Computed values

DFT-LDA run on SnCa2Sb in Amm2, +2.4% biaxial strain in the (010) plane (remark: doubtful) finished: strain energy = 8.030 meV atom⁻¹